Task: estimate the r2SCAN+rVV10 result for the reaction [C4H12NSi]* + Mo(NtBu)2(NMe2)2 → NMe2* + [C4H12NSi]Mo(NtBu)2(NMe2)* (Mo(NtBu)2(NMe2)2 = bis(tert-butylimido)bis(dimethylamido)molybdenum) at a full inhibitor layer of bis(dimethylamino)dimethylsilane (bound by SiMe2(NMe2)2 → SiC4H12N* + C2H6N*; 1.3 per nm²) on bare (110) face of tungsten (1.48 nm² cell).
Answer: Bader charge of the reacting W atom at the transition state 0.18 e and Bader charge of the reacting Mo atom at the transition state 2.21 e